When a Si atom (bonded to 2 O at 1.64 to 1.67 Å and 2 Si at 2.33 to 2.38 Å; 2.4 Å from the defect's centre; 0.8 Å into the Si from the interface) at a Si vacancy (charge -1; spin moment 1 μB; 1.0 Å into the Si from the interface) in a stack of SiO2 on (110) silicon is calculated with r2SCAN ΔSCF on HSE06 geometries (remark: atoms' shifts narrowly missed their lab check; one small model of the interface; the mean of any spin-split line; the frozen core made Si's shifts 12% too large in test molecules), the ΔBE(Si 2p) vs. the interior mean of defect-free Si is 1.39 eV.

When substitutional Pd in c-Si (charge 0, atom: Si with 3 Si at 2.30 to 2.39 Å and 1 Pd at 2.34 Å, 2.3 Å from the defect) is calculated with r2SCAN ΔSCF (remark: such values missed their lab check; the ground state's spin is unsure; one k-point can split like atoms by about 0.3 eV; the frozen core may make Si's shifts 10 to 20% too large), the Si 2p BE shift vs. pristine crystal is -0.66 eV, the initial-state component of the silicon 2p XPS chemical shift, referenced to the defect-free host is -0.47 eV and the core-hole screening component of the silicon 2p XPS chemical shift vs. the defect-free crystal is -0.19 eV.

When a Si atom (bonded to 4 O at 1.61 to 1.65 Å; 1.5 Å into the amorphous SiO2 from the interface at the C face (000-1) of 4H-SiC) in a stack of SiO2 on the polar faces of 4H-SiC is calculated with HSE06 ΔSCF (remark: atoms' shifts narrowly missed their lab check; one small model of the interface; the frozen core made Si's shifts 12% too large in test molecules; includes this model's interface dipole), the silicon 2p binding energy minus its average over the interior of the 4H-SiC is 2.26 eV.